{"compound": "B3 beryllium telluride", "system": "temperature: 600, bands: hse06, carriers: electrons, doping: 19", "method": "strained cells' levels (r²SCAN, without spin-orbit coupling)", "deformation potential Ξ of the conduction band [eV]": 2.8}